First-principles data

gaseous NiCp(allyl)⁺, doublet, rearranged, cation of: (allyl)(cyclopentadienyl)nickel
functional: ωB97X-D3(BJ)
ZPE: 4.315 eV

gaseous AlH2(iBu)⁺, doublet, cation of: dihydrido(isobutyl)aluminium
functional: ωB97X-D3(BJ)
ZPE: 3.647 eV

gaseous TeMe(CF3)⁺, doublet, cation of: methyl(trifluoromethyl)tellurium
functional: ωB97X-D3(BJ)
ZPE: 1.386 eV

gaseous SiHFBr, name: bromofluorosilyl radical
functional: ωB97X-D3(BJ)
ZPE: 0.322 eV

gaseous GaH2(NH2), name: amidodihydridogallium
functional: ωB97X-D3(BJ)
ZPE: 1.064 eV
lowest vibrational frequency in the harmonic approximation: 330 cm⁻¹
highest harmonic frequency ω_max: 3726 cm⁻¹

gaseous Me2O, name: dimethyl ether
functional: ωB97X-D3(BJ)
ZPE: 2.185 eV

gaseous RuI2⁺, sextet, cation of: ruthenium diiodide
functional: ωB97X-D3(BJ)
remark: a ground state's spin is unsure
ZPE: 0.036 eV

gaseous TiCpF, name: (cyclopentadienyl)fluorotitanium
functional: ωB97X-D3(BJ)
ZPE: 2.332 eV

gaseous SiF3(O2CH)⁻, doublet, anion of: trifluoro(formato)silane
functional: ωB97X-D3(BJ)
ZPE: 0.875 eV
lowest vibrational frequency in the harmonic approximation: 83 cm⁻¹
highest harmonic frequency ω_max: 2975 cm⁻¹

gaseous Si(SiMe3)Cl3⁺, doublet, cation of: trichloro(trimethylsilyl)silane
functional: ωB97X-D3(BJ)
ZPE: 3.192 eV

gaseous SiMe(NCO)⁺, doublet, cation of: (isocyanato)(methyl)silicon
functional: ωB97X-D3(BJ)
ZPE: 1.368 eV
lowest vibrational frequency in the harmonic approximation: 76 cm⁻¹
highest harmonic frequency ω_max: 3194 cm⁻¹

gaseous RhOI⁺, quartet, cation of: iodooxorhodium
functional: ωB97X-D3(BJ)
remark: a ground state's spin is unsure
ZPE: 0.085 eV